crystal  space group  case  method  remark  quadrupole coupling eQVzz/h of ²⁷Al [MHz]  net spin on the atom (in its Voronoi cell) [electrons]
θ-aluminum oxide  C2/m, #12  oxygen divacancy (V_O–V_O), charge +1, spin 1/2, on the O site with 3 Al at a mean 1.83 Å and the O site with 3 Al at a mean 1.79 Å, about C1 symmetry, nucleus: Al with 3 O at 1.77 to 1.82 Å, 2.62 Å from the atom with the most spin  PBEsol on HSE06 geometries  this charge is never the stable one  9.58  0.085
aluminum nitride  -  silver at the aluminum position, charge 0, spin 1, about C1 symmetry, nucleus: Al with 4 N at 1.88 to 1.90 Å, 4.59 Å from the atom with the most spin  PBEsol on HSE06 geometries  -  3.12  0.003